We ran PET-OMat-S (machine-learned potential) on VMnB8 in P2/m and found that its formation enthalpy is -0.3 eV atom⁻¹.